CCHCHCCHC adsorbed on Rh(111) precovered with 3.0 I per nm² (1.01 nm² cell) was studied in rev-vdW-DF2, where its q_ads (Bader) equals -0.68 e, its ΔΦ_ads equals -0.34 eV and its highest unscaled harmonic adsorbate frequency ω_max equals 3080 cm⁻¹.